underdense amorphous InGaZnO₄ of density 4.75 g/cm³, O atom (bonded to 1 In, 1 Ga and 1 Zn; 3.77 Å from the defect) at interstitial H (charge -1; as a hydroxyl; nearest metals Ga at 2.3 Å, Zn at 2.5 Å, Ga at 2.7 Å, Ga at 2.8 Å and Zn at 3.0 Å) | r2SCAN (remark: such values missed their lab check; a learned potential made the glass; it may ionize in a larger cell; metals trap two of the electrons, and in HSE06 such forms are almost never as stable as charge +1; includes a lasting rearrangement of the glass) | ¹⁷O NMR quadrupolar coupling parameter C_Q 6.14 MHz | asymmetry parameter η of the electric field gradient tensor 0.16
amorphous In-Ga oxide (In:Ga = 1:2), O atom (bonded to 1 In and 2 Ga; 3.66 Å from the defect) at an O vacancy holding one H (charge +1; as H on metal; the missing O was bonded to 1 In and 3 Ga; nearest metals Ga at 2.1 Å, Ga at 2.1 Å, In at 2.2 Å, Ga at 2.4 Å and Ga at 3.2 Å) | HSE06 on r²SCAN geometries (remark: such values missed their lab check; a learned potential made the glass) | ¹⁷O NMR quadrupolar coupling parameter C_Q 4.65 MHz
amorphous 1:4:1 indium-gallium-zinc oxide, O atom (bonded to 2 In and 2 Ga; 3.78 Å from the defect) at an O vacancy (charge 0; the missing O was bonded to 1 In and 2 Ga; nearest metals Ga at 1.3 Å, Ga at 1.6 Å, In at 2.2 Å, In at 3.4 Å and Ga at 3.4 Å) | HSE06 on r²SCAN geometries (remark: such values missed their lab check; a learned potential made the glass) | ¹⁷O NMR quadrupolar coupling parameter C_Q 2.09 MHz
amorphous 2:2:1 indium-gallium-zinc oxide, O atom (bonded to 3 Ga at 1.86 to 1.96 Å), sample 5, generated by quenching, no defect introduced | LAK on r²SCAN geometries (remark: such values missed their lab check; a learned potential made the glass) | ¹⁷O NMR quadrupolar coupling parameter C_Q -2.68 MHz
amorphous indium-zinc oxide (1:3 In:Zn), O atom (bonded to 4 Zn; 3.45 Å from the defect) at an O vacancy holding one H (charge -1; as H on metal; the missing O was bonded to 1 In and 3 Zn; nearest metals Zn at 1.9 Å, Zn at 2.0 Å, Zn at 2.1 Å, In at 2.1 Å and Zn at 3.0 Å) | LAK on r²SCAN geometries (remark: such values missed their lab check; a learned potential made the glass; it may ionize in a larger cell; metals trap two of the electrons, and in HSE06 such forms are almost never as stable as charge +1) | ¹⁷O NMR quadrupolar coupling parameter C_Q 2.27 MHz
amorphous 10:1:1 indium-gallium-zinc oxide, O atom (bonded to 4 In at 2.08 to 2.27 Å), sample 1, generated by quenching, no defect introduced | r2SCAN (remark: such values missed their lab check; a learned potential made the glass) | ¹⁷O NMR quadrupolar coupling parameter C_Q 2.02 MHz | asymmetry parameter η of the electric field gradient tensor 0.83
amorphous In-Zn oxide (In:Zn = 1:1), O atom (bonded to 2 In and 2 Zn at 1.90 to 2.21 Å), defect-free, quenched sample 4 | LAK on r²SCAN geometries (remark: such values missed their lab check; a learned potential made the glass) | ¹⁷O NMR quadrupolar coupling parameter C_Q -0.83 MHz
amorphous 2:3:1 indium-gallium-zinc oxide, O atom (bonded to 1 In and 2 Ga; 3.84 Å from the defect) at interstitial H (charge -1; as a hydroxyl; nearest metals Zn at 2.4 Å, In at 2.5 Å, In at 2.5 Å, In at 2.6 Å and In at 2.9 Å) | HSE06 on r²SCAN geometries (remark: such values missed their lab check; a learned potential made the glass; metals trap two of the electrons, and in HSE06 such forms are almost never as stable as charge +1; includes a lasting rearrangement of the glass; the sign means little, as η is near 1) | ¹⁷O NMR quadrupolar coupling parameter C_Q 5.79 MHz
amorphous In-Ga-Zn oxide (In:Ga:Zn = 3:1:2), O atom (bonded to 3 In and 1 Zn; to 3 In without the defect; 2.83 Å from the defect) at interstitial H (charge -1; as H on metal; nearest metals Zn at 1.8 Å, In at 1.8 Å, Ga at 2.3 Å, Zn at 2.6 Å and In at 3.5 Å) | r2SCAN (remark: such values missed their lab check; a learned potential made the glass; usually not the lowest form at this charge; the sign means little, as η is near 1) | ¹⁷O NMR quadrupolar coupling parameter C_Q -3.52 MHz | asymmetry parameter η of the electric field gradient tensor 0.97
amorphous 5:1:6 indium-gallium-zinc oxide, O atom (bonded to 2 In and 2 Zn; 3.36 Å from the defect) at an O vacancy holding one H (charge -1; as H on metal; the missing O was bonded to 2 In and 2 Zn; nearest metals Zn at 2.0 Å, Zn at 2.1 Å, In at 2.1 Å, In at 2.3 Å and In at 3.7 Å) | HSE06 on r²SCAN geometries (remark: such values missed their lab check; a learned potential made the glass; metals trap two of the electrons, and in HSE06 such forms are almost never as stable as charge +1; includes a lasting rearrangement of the glass) | ¹⁷O NMR quadrupolar coupling parameter C_Q 3.16 MHz
amorphous In-Ga-Zn oxide (In:Ga:Zn = 1:3:2), O atom (bonded to 1 In, 1 Ga and 1 Zn; 2.72 Å from the defect) at an O vacancy holding two H (charge 0; as two H on metals; the missing O was bonded to 2 In, 1 Ga and 1 Zn; nearest metals In at 1.6 Å, Ga at 1.8 Å, Zn at 2.7 Å, In at 3.3 Å and Ga at 3.8 Å) | r2SCAN (remark: such values missed their lab check; a learned potential made the glass; the structure isn't a minimum in HSE06; includes a lasting rearrangement of the glass) | ¹⁷O NMR quadrupolar coupling parameter C_Q 4.43 MHz | asymmetry parameter η of the electric field gradient tensor 0.68
amorphous form of In₂O₃, O atom (bonded to 3 In; 2.65 Å from the defect) at interstitial H (charge +1; as a hydroxyl; nearest metals In at 2.7 Å, In at 2.7 Å, In at 2.7 Å, In at 2.8 Å and In at 2.9 Å) | HSE06 on r²SCAN geometries (remark: such values missed their lab check; a learned potential made the glass) | ¹⁷O NMR quadrupolar coupling parameter C_Q 5.30 MHz